Simulation summary

At the r²SCAN+rVV10 level, cubic YPt3(100) grown on orthorhombic magnesium tetraboride (101) (remark: this method failed a lab check: work of separation) shows a work of interfacial separation of 3.31 J m-2.
According to r²SCAN+rVV10, monoclinic tantalum ditelluride (20-1) grown on tungsten(100) (Im-3m) has a work of interfacial separation of 2.28 J m-2, a shortest nearest-neighbor distance across the interface of 2.74 Å and a work function of the film minus that of the substrate of 0.550 eV.
According to r²SCAN+rVV10, cubic gold(110) grown on tetragonal Sr2ZnN2(110), lattice match 4 (remark: this method failed a lab check: work of separation) has a work of interfacial separation of 1.42 J m-2.
According to r²SCAN+rVV10, tetragonal titanium diantimonide (101) grown on orthorhombic platinum silicide (101) has a work of interfacial separation of 2.06 J m-2, a shortest nearest-neighbor distance across the interface of 2.62 Å and a work function of the film minus that of the substrate of -0.690 eV.
At the r²SCAN+rVV10 level, CuZn(110) bonded to polar orthorhombic hafnia-type hafnium oxide (210) (remark: this method failed a lab check: a work of adhesion's change between two substrates) shows a work of separation (WoS) of 1.12 J m-2, a metal–substrate work of adhesion W_a (not exceeding 2σ_metal) of 1.12 J m-2 and a wetting angle θ of 108 degrees.
According to r²SCAN+rVV10, cubic platinum(100) grown on cubic vanadium nitride (100) has a work of interfacial separation of 2.73 J m-2, a shortest nearest-neighbor distance across the interface of 2.04 Å and a work function of the film minus that of the substrate of 1.97 eV.
According to r²SCAN+rVV10, hexagonal molybdenum mononitride (10-10) grown on cubic beryllium sulfide (110) (remark: this method failed a lab check: work of separation) has a work of interfacial separation of 0.931 J m-2.
At the r²SCAN+rVV10 level, silica(001) (P43212) grown on triclinic HZO(001) [baddeleyite (001)] shows a work of interfacial separation of 2.82 J m-2, a shortest nearest-neighbor distance across the interface of 1.62 Å and an interfacial dipole of 0.678 eV.
According to r²SCAN+rVV10, tetragonal indium(101) grown on cubic chromium(110), lattice match 3 has a work of interfacial separation of 2.57 J m-2, a shortest nearest-neighbor distance across the interface of 2.78 Å and a work function of the film minus that of the substrate of -0.859 eV.
According to r²SCAN+rVV10, tetragonal gadolinium vanadate (110) grown on hexagonal aluminum nitride (10-10) has a work of interfacial separation of 1.88 J m-2, a shortest nearest-neighbor distance across the interface of 1.80 Å and an interfacial dipole of -0.449 eV.
At the r²SCAN+rVV10 level, osmium(0001) bonded to lanthanum oxyorthosilicate (−101) (remark: this method failed a lab check: a work of adhesion's change between two substrates) shows a work of separation (WoS) of 1.31 J m-2, a metal–substrate work of adhesion W_a (not exceeding 2σ_metal) of 1.31 J m-2 and a wetting angle θ of 130 degrees.
According to r²SCAN+rVV10, monoclinic indium niobate (010) grown on cubic magnesium ditelluride (100) has a work of interfacial separation of 0.970 J m-2, a shortest nearest-neighbor distance across the interface of 2.00 Å and an interfacial dipole of -0.435 eV.
According to r²SCAN+rVV10, Fm-3m Al(110) on Fm-3m K2O(111) (remark: this method failed a lab check: work of separation) has a work of interfacial separation of 0.419 J m-2.
At the r²SCAN+rVV10 level, tetragonal copper aluminum disulfide (101) grown on rhombohedral barium hexafluorotitanate (11-20) shows a work of interfacial separation of 0.378 J m-2, a shortest nearest-neighbor distance across the interface of 1.78 Å and an interfacial dipole of 1.17 eV.
According to r²SCAN+rVV10, Pm-3m ScPt(110) on Pnnm CrB4(001) has a work of interfacial separation of 3.50 J m-2, a shortest nearest-neighbor distance across the interface of 2.27 Å and a work function of the film minus that of the substrate of -1.14 eV.
At the r²SCAN+rVV10 level, hexagonal yttrium disilicide (10-10) grown on hexagonal molybdenum mononitride (10-10), lattice match 2 shows a work of interfacial separation of 2.81 J m-2 and a shortest nearest-neighbor distance across the interface of 1.74 Å.